DFT results

crystal, case, method, remark, result
"Cl/Si(100)-(2×1) (1 ML, one Cl per dimer atom)", "O atom (in C4H12O4Ti; bonded to C and Ti; O-C 1.40 Å, O-Ti 1.81 Å; one of 2 alike) of reacted Ti(OMe)4 (turned into C4H12ClO4Ti (with Cl from the slab, on Si)), adsorbed at a surface density of 0.85 × 10¹⁴ per cm²", HSE06 ΔSCF on r2SCAN+rVV10 geometries, "its lab check passed, but had no case like this; other products may be lower", "core-level O 1s binding energy (from the vacuum level of the adsorbate-free surface, calibrated to one measured line) 536.49 eV"
hydroxyl-covered monoclinic ZrO2(001) with a bridging OH density of 7.5 × 10¹⁴ cm⁻², "surface O atom (bonded to H and 2 Zr, and to Hf of the adsorbate; 0.2 Å above the adsorbate-free surface's top heavy atom) beside the adsorbed product of the step O-Hf(NEtMe)3* + H2O → O-Hf(NEtMe)2(OH)* + HNEtMe (earlier: Hf(NEtMe)4 binds at O-H and loses NEtMe as HNEtMe), adsorbed at a surface density of 0.93 × 10¹⁴ per cm²", r2SCAN ΔSCF on r2SCAN+rVV10 geometries, "its lab check passed, but had no case like this; the product may have lower forms", "core-level O 1s binding energy (from the vacuum level of the adsorbate-free surface, calibrated to one measured line) 537.11 eV; core-level O 1s binding-energy shift (relative to the substrate's own line) 2.09 eV; initial-state part of the O 1s shift (relative to the substrate's own line) 1.02 eV; final-state (screening) part of the O 1s shift (relative to the substrate's own line) 1.07 eV"
a-Al2O3 (7.2 F/nm²), "surface O atom (bonded to 2 Al, and to Si of the adsorbate; 1.9 Å below the adsorbate-free surface's top heavy atom) beside reacted SiHCl3 (split into Cl2HSi (on O) and Cl (on Al)), adsorbed at a surface density of 0.90 × 10¹⁴ per cm²", HSE06 ΔSCF on r2SCAN+rVV10 geometries, "its lab check passed, but had no case like this; one small patch, and a learned potential made the glass; the surface is metastable, as it has a lower form; other products may be lower", "core-level O 1s binding energy (from the vacuum level of the adsorbate-free surface, calibrated to one measured line) 538.67 eV; core-level O 1s binding-energy shift (relative to the substrate's own line) 0.95 eV"
"hydroxylated anatase TiO2(001), with 4.7 terminal OH per nm²", "surface O atom (bonded to H and 2 Ti; 1.1 Å below the adsorbate-free surface's top heavy atom) beside the adsorbed product of the step O-TiCl3* + H2O → O-TiCl2(OH)* + HCl (earlier: TiCl4 binds at O-H and loses Cl as HCl), coverage 0.78 per nm²", r2SCAN ΔSCF on r2SCAN+rVV10 geometries, "its lab check passed, but had no case like this; the real surface's full reconstruction is left out; the product may have lower forms", "core-level O 1s binding energy (from the vacuum level of the adsorbate-free surface, calibrated to one measured line) 537.18 eV; core-level O 1s binding-energy shift (relative to the substrate's own line) 1.53 eV; initial-state part of the O 1s shift (relative to the substrate's own line) 0.34 eV; final-state (screening) part of the O 1s shift (relative to the substrate's own line) 1.19 eV"
"hydroxylated hexagonal La2O3(0001), with 10.0 OH per nm²", "surface O atom (bonded to 2 La, and to Hf of the adsorbate; 0.2 Å below the adsorbate-free surface's top heavy atom) beside the adsorbed product of the step O-Hf(NMe2)3* + H2O → O-Hf(NMe2)2(OH)* + HNMe2 (earlier: Hf(NMe2)4 binds at O-H and loses NMe2 as HNMe2), coverage 0.83 per nm²", PBEsol ΔSCF on r2SCAN+rVV10 geometries, "its lab check passed, but had no case like this; one of several forms of this termination; the surface is metastable, as it has a lower form; the product may have lower forms; a little less sure, as it converged slowly", "core-level O 1s binding energy (from the vacuum level of the adsorbate-free surface, calibrated to one measured line) 532.60 eV"
hydroxyl-covered monoclinic HfO2(001) with a bridging OH density of 7.6 × 10¹⁴ cm⁻², "surface O atom (bonded to H and 2 Hf, and to Ta of the adsorbate; donating an H bond to O; 0.5 Å below the adsorbate-free surface's top heavy atom) beside the adsorbed product of the step O-H* + Ta(NMe2)5 → O-Ta(NMe2)4* + HNMe2, adsorbed at a surface density of 0.95 × 10¹⁴ per cm²", PBEsol ΔSCF on r2SCAN+rVV10 geometries, "its lab check passed, but had no case like this; the product may have lower forms", "core-level O 1s binding energy (from the vacuum level of the adsorbate-free surface, calibrated to one measured line) 536.72 eV; core-level O 1s binding-energy shift (relative to the substrate's own line) 1.32 eV"
α-cristobalite SiO2(101) with OSiMe3 and OH coverages of 2.4 and 2.4 nm⁻², "O atom (in a molecule with no bond to the surface; bonded to H and C; donating an H bond to O) of intact adsorbed EtCOOH, adsorbed at a surface density of 0.61 × 10¹⁴ per cm²", HSE06 ΔSCF on r2SCAN+rVV10 geometries, "its lab check passed, but had no case like this; one of several forms of this termination; at best metastable, as a reacted form is lower", "core-level O 1s binding energy (from the vacuum level of the adsorbate-free surface, calibrated to one measured line) 538.43 eV; core-level O 1s binding-energy shift (relative to the substrate's own line) 1.20 eV"
"bixbyite-phase In2O3(111) after hydroxylation, with 3.4 OH/nm² in bridging positions", "surface O atom (bonded to In, and to W of the adsorbate; 0.6 Å above the adsorbate-free surface's top heavy atom) beside the adsorbed product of the step O-H* + WF6 → O-WF5* + HF, adsorbed at a surface density of 0.56 × 10¹⁴ per cm²", HSE06 ΔSCF on r2SCAN+rVV10 geometries, "its lab check passed, but had no case like this; the product may have lower forms; less sure, as electrons probably drifted into a level that the hole pulls down", "core-level O 1s binding energy (from the vacuum level of the adsorbate-free surface, calibrated to one measured line) 536.44 eV; core-level O 1s binding-energy shift (relative to the substrate's own line) 2.62 eV"
OH-terminated GaN(0001) with H2O replacing OH on one in four of the top Ga atoms, "O atom (in C5HF6O2, which has no bond to the surface; bonded to C; accepting 2 H bonds from O; one of 2 alike) of reacted hexafluoroacetylacetone (enol) (split into C5HF6O2 (with no bond to the surface) and H (on O)), adsorbed at a surface density of 0.95 × 10¹⁴ per cm²", HSE06 ΔSCF on r2SCAN+rVV10 geometries, "its lab check passed, but had no case like this; the slab has an unscreened polarization field; the surface is metastable, as it has a lower form; the slab's own field lowers the top's lines by roughly 0.2 eV against the substrate's; other products may be lower", "core-level O 1s binding energy (from the vacuum level of the adsorbate-free surface, calibrated to one measured line) 536.39 eV"
clean β-Ga2O3(010) slab, "surface O atom (bonded to 4 Ga; 1.6 Å below the adsorbate-free surface's top heavy atom) beside reacted H2 (split into H (on Ga) and H (on O)), adsorbed at a surface density of 0.73 × 10¹⁴ per cm²", PBEsol ΔSCF on r2SCAN+rVV10 geometries, "its lab check passed, but had no case like this; the surface is metastable, as it has a lower form; other products may be lower", "core-level O 1s binding energy (from the vacuum level of the adsorbate-free surface, calibrated to one measured line) 536.83 eV; core-level O 1s binding-energy shift (relative to the substrate's own line) 0.41 eV"
fluorinated wurtzite-phase ZnO(10-10) carrying 11.9 F/nm², "surface O atom (bonded to 2 Zn, and to Ta of the adsorbate; 1.4 Å below the adsorbate-free surface's top heavy atom) beside reacted TaCl5 (split into Cl4Ta (on F, O and Zn) and Cl (on Zn)), adsorbed at a surface density of 0.75 × 10¹⁴ per cm²", r2SCAN ΔSCF on r2SCAN+rVV10 geometries, "its lab check passed, but had no case like this; the surface is metastable, as it has a lower form; other products may be lower", "core-level O 1s binding energy (from the vacuum level of the adsorbate-free surface, calibrated to one measured line) 538.30 eV; core-level O 1s binding-energy shift (relative to the substrate's own line) 1.13 eV; initial-state part of the O 1s shift (relative to the substrate's own line) 1.06 eV; final-state (screening) part of the O 1s shift (relative to the substrate's own line) 0.07 eV"